Calculated properties

r2SCAN run on CuAg [P4/nmm], interstitial B finished: binding energy (BE) of one additional B atom = -1.31 eV, volume occupied by a single inserted B atom = 11.8 Å³, Δμ_tot of the cell upon incorporation of a single B atom = 0.00 μ_B
r2SCAN run on ZrSiO4 [I41/amd], interstitial B (remark: with the framework broken) finished: binding energy (BE) of one additional B atom = -5.82 eV
r2SCAN run on HfTa₂C₂ [Immm], boron interstitial (Bᵢ) finished: binding energy (BE) of one additional B atom = 1.23 eV, volume occupied by a single inserted B atom = 1.6 Å³, Δμ_tot of the cell upon incorporation of a single B atom = 0.00 μ_B
r2SCAN run on PrMg5 [P6/mmm], interstitial B (remark: 4f moments left out) finished: binding energy (BE) of one additional B atom = -0.83 eV, volume occupied by a single inserted B atom = 1.5 Å³, Δμ_tot of the cell upon incorporation of a single B atom = 0.00 μ_B
LDA run on YRh4Ge6 [I-42m], interstitial B finished: binding energy (BE) of one additional B atom = -1.97 eV, volume occupied by a single inserted B atom = 4.6 Å³, Δμ_tot of the cell upon incorporation of a single B atom = 0.00 μ_B
r2SCAN run on Hf4Co2Cd5 [P2/m], interstitial B finished: binding energy (BE) of one additional B atom = -0.54 eV, volume occupied by a single inserted B atom = 7.6 Å³, Δμ_tot of the cell upon incorporation of a single B atom = 1.9 μ_B
r2SCAN run on ScHf₅N₄ [C2/m], boron interstitial (Bᵢ) finished: binding energy (BE) of one additional B atom = 2.05 eV, volume occupied by a single inserted B atom = 5.0 Å³, Δμ_tot of the cell upon incorporation of a single B atom = 0.00 μ_B
r2SCAN run on Ba2Ru7O18 [P-1], interstitial B (remark: may include the filling of a band) finished: binding energy (BE) of one additional B atom = 3.23 eV